Formula  Symmetry  System  Method  Frequency below which heat is carried in 100 nm grains (50%) [cm-1]  Frequency below which heat is carried in 100 nm grains (90%) [cm-1]
WDyO4Cl  No. 12  at 300 K  r2SCAN  48  240
CdMgSi2As4  No. 82  at 300 K  r2SCAN  58  149
Ir2SrP2  No. 154  at 600 K  r2SCAN  59  108
VAlAsO6  No. 102  at 600 K  r²SCAN+U  142  376
ZnOHF  No. 62  at 300 K  r2SCAN  76  195
perovskite KZnF3  Pm-3m  at 300 K  r2SCAN  104  271
CaV2O9P2  No. 62  at 600 K  r²SCAN+U  105  387
Al5As3Se3  No. 25  at 300 K  r2SCAN  83  144
TaCa4N4  No. 2  at 600 K  r2SCAN  67  204
K2ZrI6O18  No. 148  at 600 K  r2SCAN  41  320
scheelite-type NdAsO4  -  at 600 K  r2SCAN  84  243
SnRh2MgO6  No. 146  at 600 K  r2SCAN  95  201
VCsBr3  No. 194  at 300 K  r²SCAN+U+rVV10  53  213
Bi2DyO4Cl  No. 123  at 300 K  r2SCAN  72  329
CuSr2O2Cl2  No. 139  at 600 K  r2SCAN  85  288
Na2O  No. 225  at 300 K  r2SCAN  141  240